Compound, Symmetry, Method, Remark, Energy relative to the composition-weighted average of ZnO and CdO in their F-43m forms [meV atom⁻¹]
ordered Zn0.5Cd0.5O, P-4m2, HSE06, doubtful: it includes the strain energy of another functional's geometry, 25.69
ordered Zn0.25Cd0.75O, P-43m, r2SCAN, -, 13.28